First-principles data

MgAgSe2O6 (C2/m) was studied in r2SCAN, where its lattice constant a equals 8.337 Å, its lattice constant b equals 5.443 Å and its lattice constant c equals 6.480 Å.
Within r2SCAN, a Hg-on-Al substitution (HgAl) in Ca4Zn2Al (R-3m) (site fraction 1/4) is found to have a lattice constant a of 5.189 Å, a lattice constant c of 25.37 Å, a mean distance from the doped site to its 14 nearest neighbours of 3.382 Å and a change in volume per atom of 0.474 %.
Hg substituting for Zn in LaPdZn (Pnma) (1 in 8) was studied in r2SCAN, where its lattice constant a equals 7.182 Å, its lattice constant b equals 4.489 Å, its lattice constant c equals 8.111 Å, its mean distance from the doped site to its 4 nearest neighbours equals 2.864 Å and its change in volume per atom equals 1.449 %.
Within r2SCAN, In substituting for Cd (next to 2 S and 2 Se) in Cd4SSe2Te (Amm2) (25% In) is found to have a lattice constant a of 4.619 Å, a lattice constant b of 8.740 Å, a lattice constant c of 12.12 Å, a mean distance from the doped site to its 4 nearest neighbours of 2.718 Å and a change in volume per atom of 3.650 %.
Within r2SCAN, a Sc-on-Nb substitution (ScNb) (6-fold site) in Nb3Si2 (P4/mbm) (site fraction 1/18) is found to have a lattice constant a of 6.743 Å, a lattice constant c of 3.516 Å, a mean distance from the doped site to its 6 nearest neighbours of 2.677 Å and a change in volume per atom of 0.647 %.
An Al-on-In substitution (AlIn) in Ge2BiInTe5 (P3m1) (site fraction 1/4) was studied in r²SCAN+rVV10, where its lattice constant a equals 4.214 Å, its lattice constant c equals 17.55 Å, its mean distance from the doped site to its 6 nearest neighbours equals 2.853 Å and its change in volume per atom equals -0.691 %.
Within r2SCAN, Al substituting for Sn in NbMoSn4 (I4/mcm) (6.25% Al) is found to have a lattice constant a of 6.817 Å, a lattice constant c of 11.18 Å, a mean distance from the doped site to its 13 nearest neighbours of 3.196 Å and a change in volume per atom of -0.884 %.
GeSiC3 (Cm) was studied in r2SCAN, where its lattice constant a equals 5.212 Å, its lattice constant b equals 16.13 Å and its lattice constant c equals 2.808 Å.
Within r2SCAN, a Ce-on-Sr substitution (CeSr) in infinite-layer SrCuO2 (site fraction 1/8) is found to have a lattice constant a of 3.938 Å, a lattice constant c of 3.381 Å, a mean distance from the doped site to its 8 nearest neighbours of 2.428 Å and a change in volume per atom of -0.320 %.
Ti4C2SbP (P-6m2) was studied in r2SCAN, where its lattice constant a equals 3.208 Å and its lattice constant c equals 12.33 Å.
Within r2SCAN, stannite-type Cu2ZnGeTe4 is found to have a lattice constant a of 6.035 Å and a lattice constant c of 11.96 Å. In the lab, it shows a = 5.999 Å (reported as stannite, Cu/Zn disorder likely, X-ray diffraction).
In4GaBAs6 (P1) was studied in r2SCAN, where its lattice constant a equals 4.090 Å, its lattice constant b equals 8.178 Å and its lattice constant c equals 9.350 Å.
Within HSE06, Cd3PI3 (Pm) is found to have a lattice constant a of 7.430 Å, a lattice constant b of 4.479 Å and a lattice constant c of 7.851 Å.
Fe substituting for Rh in Zr5Rh2Pt (Fmmm) (1 in 8) was studied in r2SCAN, where its lattice constant a equals 10.11 Å, its lattice constant b equals 9.314 Å, its lattice constant c equals 13.31 Å, its mean distance from the doped site to its 9 nearest neighbours equals 2.719 Å and its change in volume per atom equals -0.821 %.
A Ba-on-Cs substitution (BaCs) in Cs2U2O7 (C2/m) (x_Ba = 25%) was studied in PBEsol, where its lattice constant a equals 14.44 Å, its lattice constant b equals 4.269 Å, its lattice constant c equals 7.228 Å, its mean distance from the doped site to its 7 nearest neighbours equals 2.809 Å and its change in volume per atom equals -4.646 %.
Within r2SCAN, a Zr-on-Hf substitution (ZrHf) (site 2 of 3) in Hf5TiC2N4 (C2/m) (x_Zr = 10%) is found to have a lattice constant a of 16.54 Å, a lattice constant b of 3.194 Å, a lattice constant c of 5.552 Å, a mean distance from the doped site to its 6 nearest neighbours of 2.299 Å and a change in volume per atom of 0.402 %.
Within r2SCAN, Cd substituting for Al (12-fold site) in YRhAl5 (P4/mmm) (5% Cd) is found to have a lattice constant a of 4.285 Å, a lattice constant c of 6.911 Å, a mean distance from the doped site to its 12 nearest neighbours of 3.046 Å and a change in volume per atom of 0.934 %.
An In-on-Zn substitution (InZn) (site 2 of 2) in BeZnTe2 (Cm) (site fraction 1/8) was studied in r2SCAN, where its lattice constant a equals 13.85 Å, its lattice constant b equals 4.170 Å, its lattice constant c equals 7.336 Å, its mean distance from the doped site to its 4 nearest neighbours equals 2.903 Å and its change in volume per atom equals 2.438 %.
Within r2SCAN, CoPt2Ni (I4/mmm) is found to have a lattice constant a of 3.828 Å, a lattice constant c of 7.245 Å, a density of 15.88 g/cm³, a mean distance to the nearest neighbour of 2.635 Å and a shortest distance between two atoms of 2.635 Å.
Within r2SCAN, BaPtIn5 (P4/mmm) is found to have a lattice constant a of 4.844 Å and a lattice constant c of 7.849 Å.
Within r2SCAN, a Si-on-Al substitution (SiAl) (site 2 of 2) in MgAl4O7 (C2/c) (site fraction 1/16) is found to have a lattice constant a of 12.40 Å, a lattice constant b of 8.712 Å, a lattice constant c of 5.254 Å, a mean distance from the doped site to its 4 nearest neighbours of 1.653 Å and a change in volume per atom of 0.670 %.
Sn substituting for Sc in NiAs-type ScTe (P63/mmc) (1 in 24) was studied in r2SCAN, where its lattice constant a equals 4.176 Å, its lattice constant c equals 6.899 Å, its mean distance from the doped site to its 6 nearest neighbours equals 3.087 Å and its change in volume per atom equals 1.334 %.
Within r2SCAN, a Ca-on-Y substitution (CaY) (6-fold site) in YNi3Ga2 (P6/mmm) (site fraction 1/6) is found to have a lattice constant a of 8.896 Å, a lattice constant c of 3.858 Å, a mean distance from the doped site to its 6 nearest neighbours of 2.797 Å and a change in volume per atom of 0.166 %.
A Sb-on-Sn substitution (SbSn) (8-fold site) in Hf5Sn4 (P63/mcm) (site fraction 1/16) was studied in r2SCAN, where its lattice constant a equals 8.723 Å, its lattice constant c equals 5.899 Å, its mean distance from the doped site to its 8 nearest neighbours equals 2.889 Å and its change in volume per atom equals 0.088 %.